Computed values

YCrGeO5 (Pbam)
functional: r2SCAN+U
remark: without scattering by spins
r2SCAN+U phonon thermal conductivity in the a direction at 600 K from Boltzmann transport theory: 3.29 W/m·K
lattice thermal conductivity along the b axis at 600 K (BTE, r2SCAN+U): 4.81 W/m·K
r²SCAN+U Boltzmann transport lattice thermal conductivity κ_lat along [001] at 600 K: 4.21 W/m·K
largest eigenvalue of κ_lat (r2SCAN+U, phonon BTE, T = 600 K): 4.81 W/m·K
κ_l,avg (600 K, isotopically pure, BTE, r²SCAN+U): 4.13 W/m·K

LuB₄ (P4/mbm)
functional: DFT-r2SCAN
intrinsic resistivity at 300 K: 20.5 micro-ohm cm

IrO₂(111) surface (Pa3̄)
functional: DFT-r2SCAN
work function Φ: 5.98 eV

VWO₄ (P1̄), gap: HSE06, wavelength: 633, thickness: 200
functional: an independent-particle absorption spectrum (r2SCAN+U, shifted to HSE06's gap)
theoretical absorption onset relative to the band gap: 0.14 eV
refractive index at 633 nm: 2.48
birefringence at a wavelength of 633 nm: 0.482

KTmSe₂ (R3̄m)
functional: r2SCAN+rVV10
calculated density: 5.50 g/cc
E_hull (compound itself excluded from the hull): -197 meV/atom

AgAl₃Sb₂Te₂ (P4̄m2), element: Ag
functional: r2SCAN+rVV10, harmonic
square root of the one-axis MSD of silver atoms at 298 K calculated with the r²SCAN functional: 0.171 Å

NiNb8PTe8 (C2/m)
functional: r2SCAN+rVV10
calculated density: 7.21 g/cc
E_hull (compound itself excluded from the hull): 339 meV/atom
cohesive energy (E_coh): 4.89 eV atom⁻¹
density of states at the Fermi energy: 0.53 per eV per atom

Ba2MgAsP (Cmc21), (130) surface
functional: r2SCAN+rVV10
ionisation energy: 3.21 eV

ScAlCTe (P4₁)
functional: DFT-r2SCAN
average volume per atom: 21.1 Å³/atom

La4TiNb4O15 (R-3c)
functional: DFT-r2SCAN
maximum atomic magnetic moment μ_max: 0.54 μB
J_s: 0.08 T
absolute spin polarisation at the Fermi level: 45 %
FM stabilisation energy against the most favourable competing order: 6 meV per magnetic atom

Ti₂InC (P6₃/mmc), spin-orbit: if heavy
functional: DFT-r2SCAN
minimum over directions of the phonon-limited resistivity ρ at room temperature (r2SCAN, with SOC correction if any): 8.74 micro-ohm cm
resistivity anisotropy ρ_max/ρ_min (r2SCAN, with any spin-orbit correction): 4.82
Ziman resistivity ρ_e-ph at T = 77 K (r²SCAN plus SOC correction, if any): 1.05 micro-ohm cm
temperature coefficient of the phonon-limited resistivity at room temperature (r2SCAN, with any spin-orbit correction): 0.430 % per K
r2SCAN Drude scattering time τ of electrons at room temperature, including any SOC correction: 31.4 fs
r2SCAN plasma frequency: 3.62 eV

SrCa₆Pd₃O₁₂ (P2/c)
functional: DFT-r2SCAN
bulk modulus B_0: 115 GPa

Co₃NiSi₄ (R3)
functional: r2SCAN, from the optical spectrum
Drude plasma frequency: 3.19 eV

Na3PdC2 (R-3m)
functional: DFT-r2SCAN
ΔR between polarizations at 633 nm: 5 points

NiAlSi (Cmce)
functional: DFT-r2SCAN
calculated density: 4.68 g/cc
cohesive energy (E_coh): 4.74 eV atom⁻¹
density of states at the Fermi energy: 0.282 per eV per atom

LiGa2PS2 (Cmc21)
functional: r2SCANh
theoretical band gap: 2.84 eV